With PBEsol, we obtain for orthorhombic CsGeI₂Br (Pmmm, #47) a cell parameter a of 4.336 Å, a lattice parameter b of 5.416 Å, a unit cell dimension c of 7.972 Å, a crystal density of 4.783 g/cm³, an average nearest-neighbor distance ⟨d_NN⟩ of 3.075 Å and a min. Cs–1NN distance of 3.961 Å. With PBE+U, we obtain for triclinic ZnFeF₅ (P1̄, #2) a cell parameter a of 5.290 Å, a lattice parameter b of 5.496 Å and a unit cell dimension c of 7.391 Å. With PBE, we obtain for K2NaCl3 (I4/mmm) (-1% biaxial strain in the (001) plane) a cell parameter a of 4.338 Å, a unit cell dimension c of 18.39 Å, a crystal density of 1.992 g/cm³, an average nearest-neighbor distance ⟨d_NN⟩ of 2.980 Å, a min. Na–1NN distance of 2.913 Å and a distance from Na to its farthest first-shell neighbor of 3.067 Å. With PBEsol, we obtain for tetragonal ordered Hf₀.₂₅Zr₀.₇₅O₂ (P4̄m2, #115) (+1.5% biaxial strain in the (001) plane) a cell parameter a of 3.632 Å, a unit cell dimension c of 10.27 Å, a crystal density of 7.113 g/cm³, an average nearest-neighbor distance ⟨d_NN⟩ of 2.086 Å, a min. O–1NN distance of 2.078 Å and a distance from O to its farthest first-shell neighbor of 2.089 Å.